Calculated properties

Crystal & Symmetry & Method & Remark & Mixing energy relative to Te$_{3}$As$_{4}$ and Te$_{3}$P$_{4}$ in the R$\bar{3}$m structure [meV atom⁻¹] \\
\hline
Te$_{6}$AsP$_{7}$ & #6 & DFT (LDA) & doubtful: it includes the strain energy of another functional's geometry & 4.396 \\